Simulation summary

HSE06 gives orthorhombic TlCuInF<sub>6</sub> (Imma) a theoretical smallest valence-to-conduction band separation at the same k-point of 4.20 eV and a theoretical E<sub>g</sub>^SOC of 4.18 eV.